Calculated properties

- ZnTiN2 [#26]: r²SCAN E_f -1.1 eV atom⁻¹
- Bi2CrSbS6 [#11]: r²SCAN+rVV10 E_f -0.6 eV atom⁻¹
- V2P [#58], no spin: r²SCAN E_f -0.8 eV atom⁻¹
- Ga2CrO5 [#15]: r²SCAN+U E_f -2.1 eV atom⁻¹
- PdSiSe3 [C2/m]: r²SCAN+rVV10 E_f -0.5 eV atom⁻¹
- La3TiP5 [#193]: r²SCAN E_f -1.4 eV atom⁻¹
- Ti2RhCu2Ge2Si2 [#59]: r²SCAN E_f -0.4 eV atom⁻¹
- Ti3Mn2FeN [#227]: PBEsol E_f -0.8 eV atom⁻¹
- MnSnO4 [#13]: r²SCAN+U+rVV10 E_f -1.9 eV atom⁻¹
- Cu2WO6 [#136], no spin: r²SCAN E_f -1.2 eV atom⁻¹
- In2O [#180]: r²SCAN E_f -0.9 eV atom⁻¹
- Rh2GeS5 [P-1]: r²SCAN+rVV10 E_f -0.5 eV atom⁻¹